Computed values

Q: What does r2SCAN give for tungsten on the aluminum site (W_Al) in w-aluminum nitride (charge +2, 1 unpaired electron)?
A: The off-center displacement of W is 0.14 angstrom.